SrSbS$_3$ (C2/m, monoclinic) was studied in r2SCAN+rVV10, where its principal component of the electric field gradient at the strontium site equals 4.82 ×10²¹ V/m², its asymmetry parameter of the electric field gradient at Sr equals 0.94, its Sr NQCC (absolute value) equals 35.6 MHz, its highest NQR transition frequency for Sr equals 5.48 MHz, its principal component of the electric field gradient at the antimony site equals -19.1 ×10²¹ V/m² and its asymmetry parameter of the electric field gradient at Sb equals 0.43.
Within DFT (r2SCAN), RbYbO2 (R-3m) is found to have a principal component of the electric field gradient at the rubidium site of -13.7 ×10²¹ V/m², an asymmetry parameter of the electric field gradient at Rb of 0.00, a Rb NQCC (absolute value) of 44.4 MHz, a highest NQR transition frequency for Rb of 22.2 MHz, a principal component of the electric field gradient at the oxygen site of 0.61 ×10²¹ V/m² and an asymmetry parameter of the electric field gradient at O of 0.00.
Within r2SCAN+U, CrMgLa$_2$O$_6$ (P-1, triclinic) is found to have a principal component of the electric field gradient at the lanthanum site of -9.02 ×10²¹ V/m², an asymmetry parameter of the electric field gradient at La of 0.52, a La NQCC (absolute value) of 44.9 MHz, a highest NQR transition frequency for La of 9.35 MHz, a principal component of the electric field gradient at the magnesium site of -0.26 ×10²¹ V/m² and an asymmetry parameter of the electric field gradient at Mg of 0.33.
Within DFT (r2SCAN), Sc$_2$AsP (P6$_3$/mmc, hexagonal) is found to have a principal component of the electric field gradient at the scandium site of -1.11 ×10²¹ V/m², an asymmetry parameter of the electric field gradient at Sc of 0.00, a Sc NQCC (absolute value) of 5.88 MHz, a highest NQR transition frequency for Sc of 1.26 MHz, a principal component of the electric field gradient at the arsenic site of -0.51 ×10²¹ V/m² and an asymmetry parameter of the electric field gradient at As of 0.00.
Pb$_2$Tl$_3$SbS$_6$ (C2/m, monoclinic) was studied in r2SCAN+rVV10, where its principal component of the electric field gradient at the lead site equals 6.63 ×10²¹ V/m², its asymmetry parameter of the electric field gradient at Pb equals 0.40, its principal component of the electric field gradient at the antimony site equals 5.83 ×10²¹ V/m², its asymmetry parameter of the electric field gradient at Sb equals 0.19, its Sb NQCC (absolute value) equals 76.5 MHz and its highest NQR transition frequency for Sb equals 22.8 MHz.
Mn$_2$NiTe$_2$ (Ibam, orthorhombic) was studied in r2SCAN+rVV10, where its principal component of the electric field gradient at the nickel site equals -0.34 ×10²¹ V/m², its asymmetry parameter of the electric field gradient at Ni equals 0.43, its Ni NQCC (absolute value) equals 1.33 MHz, its highest NQR transition frequency for Ni equals 0.685 MHz, its principal component of the electric field gradient at the manganese site equals 4.04 ×10²¹ V/m² and its asymmetry parameter of the electric field gradient at Mn equals 0.72.
PtAgRbCl$_6$ (P312, trigonal) was studied in r2SCAN+rVV10, where its principal component of the electric field gradient at the chlorine site equals 26.8 ×10²¹ V/m², its asymmetry parameter of the electric field gradient at Cl equals 0.25, its Cl NQCC (absolute value) equals 52.9 MHz and its highest NQR transition frequency for Cl equals 26.7 MHz.
Al$_2$Pd$_4$HfY (P-6m2, hexagonal) was studied in DFT (r2SCAN), where its principal component of the electric field gradient at the yttrium site equals -5.85 ×10²¹ V/m², its asymmetry parameter of the electric field gradient at Y equals 0.00, its principal component of the electric field gradient at the hafnium site equals -17.1 ×10²¹ V/m², its asymmetry parameter of the electric field gradient at Hf equals 0.00, its Hf NQCC (absolute value) equals 1389 MHz and its highest NQR transition frequency for Hf equals 298 MHz.
ZnCu$_2$AsS$_4$ (I-42m, tetragonal) was studied in DFT (r2SCAN), where its principal component of the electric field gradient at the sulfur site equals 12.1 ×10²¹ V/m², its asymmetry parameter of the electric field gradient at S equals 0.29, its S NQCC (absolute value) equals 20.4 MHz and its highest NQR transition frequency for S equals 10.3 MHz.
Within DFT (r2SCAN), AgSeS (P2/m, monoclinic) is found to have a principal component of the electric field gradient at the selenium site of 38.4 ×10²¹ V/m², an asymmetry parameter of the electric field gradient at Se of 0.18, a principal component of the electric field gradient at the sulfur site of 18.0 ×10²¹ V/m², an asymmetry parameter of the electric field gradient at S of 0.10, a S NQCC (absolute value) of 30.1 MHz and a highest NQR transition frequency for S of 15.1 MHz.
Within DFT (r2SCAN), RuKRbF$_6$ (P312, trigonal) is found to have a principal component of the electric field gradient at the fluorine site of 13.8 ×10²¹ V/m² and an asymmetry parameter of the electric field gradient at F of 0.33.
Within DFT (r2SCAN), Ag$_4$Mg$_6$Y (P-6m2, hexagonal) is found to have a principal component of the electric field gradient at the yttrium site of -2.81 ×10²¹ V/m² and an asymmetry parameter of the electric field gradient at Y of 0.00.
Within DFT (r2SCAN), Cr$_3$VAs$_4$ (P2/m, monoclinic) is found to have a principal component of the electric field gradient at the vanadium site of -3.18 ×10²¹ V/m², an asymmetry parameter of the electric field gradient at V of 0.74, a V NQCC (absolute value) of 3.99 MHz and a highest NQR transition frequency for V of 0.805 MHz.
NH4Y(C2O4)(SO4)·H2O (P21/c) was studied in r2SCAN+rVV10, where its principal component of the electric field gradient at the sulfur site equals -1.15 ×10²¹ V/m², its asymmetry parameter of the electric field gradient at S equals 0.94, its S NQCC (absolute value) equals 1.93 MHz and its highest NQR transition frequency for S equals 1.10 MHz.
Within DFT (r2SCAN), CoY$_6$S$_4$ (Cmcm, orthorhombic) is found to have a principal component of the electric field gradient at the cobalt site of -4.03 ×10²¹ V/m², an asymmetry parameter of the electric field gradient at Co of 0.30, a Co NQCC (absolute value) of 41.0 MHz and a highest NQR transition frequency for Co of 8.70 MHz.
AuPtPd$_2$Mg$_4$ (R-3m, rhombohedral) was studied in DFT (r2SCAN), where its principal component of the electric field gradient at the palladium site equals 0.07 ×10²¹ V/m², its asymmetry parameter of the electric field gradient at Pd equals 0.00, its Pd NQCC (absolute value) equals 1.07 MHz and its highest NQR transition frequency for Pd equals 0.321 MHz.
C$_{17}$H$_{13}$N$_3$OS (P2$_1$/m, monoclinic) was studied in r2SCAN+rVV10, where its principal component of the electric field gradient at the oxygen site equals 15.3 ×10²¹ V/m², its asymmetry parameter of the electric field gradient at O equals 0.64, its O NQCC (absolute value) equals 9.45 MHz, its highest NQR transition frequency for O equals 2.65 MHz, its principal component of the electric field gradient at the sulfur site equals 18.2 ×10²¹ V/m² and its asymmetry parameter of the electric field gradient at S equals 0.83.
SnP$_2$O$_3$Cl$_8$ (P-1, triclinic) was studied in r2SCAN+rVV10, where its principal component of the electric field gradient at the tin site equals 6.63 ×10²¹ V/m² and its asymmetry parameter of the electric field gradient at Sn equals 0.38.
Rh$_2$BaB$_2$N (I4/mmm, tetragonal) was studied in DFT (r2SCAN), where its principal component of the electric field gradient at the barium site equals 2.55 ×10²¹ V/m², its asymmetry parameter of the electric field gradient at Ba equals 0.00, its Ba NQCC (absolute value) equals 14.5 MHz, its highest NQR transition frequency for Ba equals 7.27 MHz, its principal component of the electric field gradient at the rhodium site equals 10.0 ×10²¹ V/m² and its asymmetry parameter of the electric field gradient at Rh equals 0.00.
Ag$_2$LiNaCl$_6$ (C2/c, monoclinic) was studied in r2SCAN+rVV10, where its principal component of the electric field gradient at the sodium site equals -0.35 ×10²¹ V/m², its asymmetry parameter of the electric field gradient at Na equals 0.18, its Na NQCC (absolute value) equals 0.886 MHz, its highest NQR transition frequency for Na equals 0.445 MHz, its principal component of the electric field gradient at the lithium site equals -0.08 ×10²¹ V/m² and its asymmetry parameter of the electric field gradient at Li equals 0.34.
Within r2SCAN+U, Os$_2$NiCaO$_8$ (Cmmm, orthorhombic) is found to have a principal component of the electric field gradient at the calcium site of 2.07 ×10²¹ V/m², an asymmetry parameter of the electric field gradient at Ca of 0.89, a Ca NQCC (absolute value) of 2.04 MHz, a highest NQR transition frequency for Ca of 0.400 MHz, a principal component of the electric field gradient at the nickel site of -1.19 ×10²¹ V/m² and an asymmetry parameter of the electric field gradient at Ni of 0.30.
Within r2SCAN+rVV10, Hg$_2$RbSe$_2$I (Cmcm, orthorhombic) is found to have a principal component of the electric field gradient at the iodine site of 5.05 ×10²¹ V/m², an asymmetry parameter of the electric field gradient at I of 0.46, an I NQCC (absolute value) of 84.0 MHz and a highest NQR transition frequency for I of 24.3 MHz.
LaTcNiSi2 (I-4m2) was studied in DFT (r2SCAN), where its principal component of the electric field gradient at the lanthanum site equals -9.33 ×10²¹ V/m², its asymmetry parameter of the electric field gradient at La equals 0.00, its La NQCC (absolute value) equals 46.4 MHz, its highest NQR transition frequency for La equals 9.95 MHz, its principal component of the electric field gradient at the technetium site equals -0.43 ×10²¹ V/m² and its asymmetry parameter of the electric field gradient at Tc equals 0.00.
ScNaFr$_2$Br$_6$ (Fm-3m, cubic) was studied in r2SCAN+rVV10, where its principal component of the electric field gradient at the francium site equals 0.00 ×10²¹ V/m², its principal component of the electric field gradient at the sodium site equals 0.00 ×10²¹ V/m², its principal component of the electric field gradient at the scandium site equals 0.00 ×10²¹ V/m², its principal component of the electric field gradient at the bromine site equals 13.0 ×10²¹ V/m², its asymmetry parameter of the electric field gradient at Br equals 0.00 and its Br NQCC (absolute value) equals 97.1 MHz.